First-principles data

Compound; Space group; System; Theory; Remark; Result
Ti7PtAl24; P4/mmm; (212) surface plane; r2SCAN; -; surface energy 1.6 J/m2
BaTe2F10; C2/c; -; an optimally tuned hybrid with spin-orbit coupling; -; calculated band gap 8.8 eV
Ca2In; Pnma; (100) surface; r²SCAN+rVV10; perhaps lowered by a distortion; surface energy 0.8 J/m2
La2Co2Te; P6_3/mmc; (0001) surface plane; r2SCAN; -; "adsorption energy of H by r2SCAN -0.63 eV; adsorption energy of CH3 by r2SCAN 0.12 eV; adsorption energy of H less that of CH3 by r2SCAN -0.75 eV"
LiFe6Ga6; Immm; (010) surface plane; r2SCAN; -; surface energy 1.6 J/m2
Cd3BeS4; I-42m; Bi on Cd's site; r²SCAN, against HSE06's band edges; -; "defect's donor level, below the conduction-band bottom 0.89 eV; defect's deepest level, from the nearer band edge 0.89 eV"
MgHfN2; I41/amd; -; G0W0@r²SCAN; -; calculated band gap by G0W0 1.93 eV
Zr6ON2; Pnnm; -; r²SCAN+rVV10; -; "elongation of the equilibrium shape 1.11; flatness of the equilibrium shape 1.03; share of the equilibrium shape on its main form of face 23 %; mean surface energy of the equilibrium shape 2.16 J/m²; formation energy of a 5 nm particle -1.327 eV per atom; sphericity of the equilibrium shape 0.96"